monoclinic Al(HPO<sub>4</sub>)(H<sub>2</sub>PO<sub>4</sub>)·4H<sub>2</sub>O [P2<sub>1</sub>, #4] / r²SCAN+rVV10 shifted to the HSE06 gap / direct optical absorption onset E<sub>onset</sub> at 1 μm⁻¹ 8.58 eV / calculated energy difference ΔE (absorption onset minus band gap) 0.91 eV / direct optical absorption onset E<sub>onset</sub> at 10 μm⁻¹ 9.39 eV / α at 589 nm (direct transitions only) 0.00 per μm / ideal solar cell efficiency for a 0.5 μm thick absorber with direct absorption only 0.0 %
CuC10N2H6I4Br2 [P-1] / r²SCAN+rVV10 / magnetic polarization J 0.027 T